DFT results

HSE06 hybrid DFT predicts that a N-for-S substitution (NS) in Cu2CdSiSe2S2 (C2) (remark: further charges may be stable) has a transition level above valence band (0/-1) of 0.48 eV and a transition level below conduction band (0/-1) of 1.39 eV. HSE06 + SOC gives electrons in Y6Ge3S14 (P3) a Seebeck coefficient at 300 K (doping 1e+21 per cm³) of -40 μV/K. r2SCAN meta-GGA predicts that TiMnGe (P-62m) has a Curie Weiss temperature of 647 K. r2SCAN meta-GGA predicts that the 197Au Mössbauer spectrum of Hf3Cu2Au (P4mm) has a quadrupole splitting (Au) of -1.23 mm/s, a field gradient Vzz (Au) of -11.6 ×10²¹ V/m² and a field gradient's asymmetry (Au) of 0.00. r2SCAN+rVV10 and r2SCAN predicts that C6H6CaCl2N2O (Pc) has an electron polaron mass of 11 m_e. r2SCAN shifted to the HSE06 gap + SOC predicts that Ca3PbTe4 (Pmmm) has a direct absorption at 589 nm of 20 per μm. HSE06 hybrid DFT predicts that TlCaFe2Br8 (P1) has a computed band gap of 1.6 eV. r2SCAN meta-GGA gives a-Ni67Si19Ir14 (remark: a learned potential made the glass) a Young's modulus of 130.171 GPa. r2SCAN+rVV10 with HSE06 band edges predicts that a Cl-for-O substitution (ClO) in Hg2GeO4 (Fddd) (chemical potentials set by the host's decomposition products) has a formation energy with Fermi level in mid gap of 0.99 eV. HSE06 hybrid DFT predicts that a Cr-for-Mg substitution (CrMg) in melt-quenched amorphous Al28.57Mg14.29O57.14 (remark: this method missed its lab check; a learned potential made the glass) has a standard deviation over sites of the vertical level above valence band (charge +3 to +2) of 1.08 eV, a standard deviation over sites of the vertical level above valence band (charge +2 to +1) of 0.58 eV, a standard deviation over sites of the vertical level above valence band (charge +1 to 0) of 0.67 eV, a standard deviation over sites of the vertical level above valence band (charge 0 to +1) of 0.52 eV and a standard deviation over sites of the vertical level above valence band (charge -1 to 0) of 0.18 eV. r2SCAN+rVV10 gives Cmce CoGe2(110) on I-42d CuGaSe2(101) an interface dipole of -0.08 eV. r2SCAN + SOC gives Cr2Rh9Zn (P4/mmm) a magnetic anisotropy constant of 0.071 MJ/m³ and a magnetic anisotropy energy of 0.036 meV per magnetic atom. r2SCAN+rVV10 predicts that Mg2HgCdSe4 (I-42m) has a field gradient Vzz (Hg) of -1.87 ×10²¹ V/m² and a field gradient's asymmetry (Hg) of 0.00. r2SCAN meta-GGA predicts that NiPd6Au2 (Fmmm) has a quadrupole coupling size (Au) of 57.6 MHz and a highest NQR line (Au) of 28.9 MHz. r2SCAN meta-GGA predicts that Ga5As3S3 (Pmm2) has a rms displacement along one axis at 0 K (Ga) of 0.044 Å, a rms displacement along one axis at 0 K (As) of 0.040 Å and a rms displacement along one axis at 0 K (S) of 0.054 Å. r2SCAN meta-GGA predicts that Mn4Te3Se (P-6m2) has a Neel temperature of 375 K, a mean field temperature of 501 K, a Curie Weiss temperature of -566 K, a magnon bandwidth of 58 meV, a fastest magnon speed of 26 km/s and a slowest magnon speed of 17 km/s. r2SCAN+rVV10 gives TlSbO2 (C2/c) a rms displacement along one axis at 298 K (Tl) of 0.132 Å, a rms displacement along one axis at 298 K (Sb) of 0.115 Å and a rms displacement along one axis at 298 K (O) of 0.131 Å. r2SCAN meta-GGA predicts that Pr7Pt3 (P63mc) has a field gradient Vzz (Pt) of 25.3 ×10²¹ V/m² and a field gradient's asymmetry (Pt) of 0.63. HSE06 + SOC predicts that holes in cubic perovskite CsYbF3 (Pm-3m) (remark: The holes are so heavy that they may hop rather than move in bands, which the calculation assumes) has a Seebeck coefficient at 900 K (doping 1e+19 per cm³) of 230 μV/K. r2SCAN meta-GGA predicts that the 193Ir Mössbauer spectrum of Ni2IrPdAl4 (R-3m) has a quadrupole splitting (Ir) of -0.26 mm/s, a field gradient Vzz (Ir) of -1.69 ×10²¹ V/m² and a field gradient's asymmetry (Ir) of 0.00. HSE06 + SOC predicts that K2P3 (Fmmm) has a undoped conductivity over relaxation time (a, 600 K) of 1.6e-05 ×10¹⁸ per Ω m s, a undoped conductivity over relaxation time (a, 900 K) of 0.0022 ×10¹⁸ per Ω m s, a undoped conductivity over relaxation time (b, 600 K) of 1.9e-05 ×10¹⁸ per Ω m s, a undoped conductivity over relaxation time (b, 900 K) of 0.0025 ×10¹⁸ per Ω m s, a undoped conductivity over relaxation time (c, 600 K) of 1.8e-05 ×10¹⁸ per Ω m s and a undoped conductivity over relaxation time (c, 900 K) of 0.0016 ×10¹⁸ per Ω m s. r2SCAN + SOC gives BiSb3Te3S3 (Cm) (remark: The undoped crystal's own electrons and holes change the coefficient by 10 μV/K or more up to 10¹⁸ per cm³ at 300 K, up to 10¹⁹ at 600 K and up to 10¹⁹ at 900 K, and the second set's often at heavier doping and lower temperature too. Those values hang on the gap, and on giving electrons and holes the same relaxation time. r2SCAN usually makes a gap too narrow. HSE06 gives these bands a gap of 0.27 eV) a undoped Seebeck coefficient (900 K) of -16 μV/K. r2SCAN+rVV10 with HSE06 band edges gives P21/m V2O5(001) on P63/mmc K3Bi(0001) (remark: this method missed its lab check) a conduction offset (film less substrate) of 0.10 eV. r2SCAN meta-GGA predicts that vanadium tetraphosphide (C2/m) (remark: With all its spins parallel, the crystal lies 14 meV per spin above this order in r2SCAN, which is far less than in the model. So its spins don't follow the model, and none of these values can be relied on) has a Curie Weiss temperature of 9.3 K.